First-principles data

r2SCAN+rVV10, against HSE06's band edges gives the Si(P) defect in PNF2 (Cmc21) a deepest defect energy level (above the VBM or below the CBM, whichever is closer) of 2.95 eV, an acceptor level position above E_v of 2.95 eV, a classical barrier for nonradiative carrier capture of 2.82 eV and an acceptor-related emission peak energy of 3.58 eV. r2SCAN, against HSE06's band edges gives the Si(i) defect in cadmium pyrotantalate (Fd-3m) a deepest defect energy level (above the VBM or below the CBM, whichever is closer) of 0.48 eV.